- splitting of CCHCC(O)CH₂CH₂CC* into co-products CCCH₂CH₂CO* and CCHC* on the (100) face of iridium: harmonic transition-state theory on optB88-vdW//rev-vdW-DF2 (remark: the same calculation in rev-vdW-DF2 missed its lab check on barriers) log10 of the forward rate constant in s⁻¹ (200 °C) 3.2, log10 of the forward rate constant in s⁻¹ (300 °C) 5.0, log10 of the forward rate constant in s⁻¹ (400 °C) 6.3, log10 of the backward rate constant in s⁻¹ (300 °C, per site at unit coverages) 6.1
- reaction Hf(N(CH3)2)2(NH2)(Cp)* → Hf(N(CH3)2)2Cp(NH)* + H* on Hf/N-terminated HfN(100): optB88-vdW//rev-vdW-DF2 (remark: this method puts whole depositions too far uphill) reaction energy (each species adsorbed separately) -0.71 eV
- MoSi2 (I4/mmm), free-standing 2.94 nm thick (110) film, 13 atomic layers, with 5.6 O atoms/nm² adsorbed in an ordered layer on the top face, 300 K, current along [1-1-1]: r2SCAN (remark: not checked against measurements) ballistic conductance per width (Fermi level shifted by -0.2 eV) 5.56 G₀/nm, ballistic conductance per width (Fermi level shifted by -0.1 eV) 5.70 G₀/nm, ballistic conductance per width (Fermi level shifted by +0.1 eV) 8.71 G₀/nm, ballistic conductance per width (Fermi level shifted by +0.2 eV) 8.79 G₀/nm
- rhombohedral LaAlO3 (R-3c), Cr on Al's site, net spin 1 μB at charge +2 and 2 μB at charge +1: DD-r2SCAN mass-weighted displacement ΔQ between the charge states (+2/+1) 1.51 amu^½ Å, largest displacement of an atom between the charge states (+2/+1) 0.09 Å
- an O vacancy with added H near the interface of amorphous La2O3 on amorphous SiO2, 6.1 Å into the amorphous La2O3 from interface 1: r2SCAN (remark: one site in one model; includes a wider rearrangement of the stack; not checked against measurements) binding energy (positive if bound) relative to a free H atom (charge +1 before and after) 3.44 eV, binding energy (positive if bound) relative to a free H atom (Fermi level at the CBM of amorphous La2O3) 2.39 eV
- an O vacancy near the interface of HfO2/SiO2 on Si(001) (model 2), 4.6 Å into the amorphous HfO2 from interface 3, the second interface of SiO2 with HfO2, at a site bonded to 3 Hf: r2SCAN (remark: one site in one model; one charge is only metastable; the glass itself may hold the carrier; not converged with the cell's size; the same calculation in HSE06 missed its lab check) transition level above valence band of Si (+1/0) 1.01 eV
- a-In–Ga–Zn–O with cation ratio In:Ga:Zn = 5:1:3, O atom (bonded to 3 In and 1 Zn; 3.43 Å from the defect) at two interstitial H from a split H2 (charge 0; as one H on metal and a hydroxyl; the metals nearest to either H are Zn at 1.7 Å, Zn at 2.0 Å, In at 2.5 Å, In at 2.6 Å and In at 2.6 Å): HSE06 on r2SCAN geometries (remark: such values missed their lab check; a learned potential made the glass) quadrupole coupling C_Q of ¹⁷O 1.95 MHz
- monoclinic HfO₂ (No. 14), (Ti_Hf + C_O) complex, charge +1, spin 1/2, on the O site with 3 Hf at a mean 2.08 Å, about C1 symmetry, nucleus: Ti with 1 C at 1.96 Å and 6 O at 1.99 to 2.23 Å, part of the defect, 1.96 Å from the atom with the most spin: PBEsol on HSE06 geometries (remark: not checked against measurements; this charge is never the stable one) quadrupole coupling eQVzz/h of ⁴⁷Ti -32.6 MHz